Calculated properties

A surface Ta atom (bonded to 5 N, and to 2 C of the adsorbate; 0.6 Å below the adsorbate-free surface's top heavy atom; one of 2 alike) beside intact adsorbed pyridine on distorted cubic TaN(100) without adsorbates (coverage 0.65 per nm²) was studied in PBEsol ΔSCF on r2SCAN+rVV10 geometries (remark: its lab check passed, but had no case like this; the thin slab distorts; the surface is metastable, as it has a lower form; the slab is probably too thin, so it may be 0.4 eV off), where its core-level Ta 4f7/2 binding-energy shift (relative to the substrate's own line) equals -0.15 eV.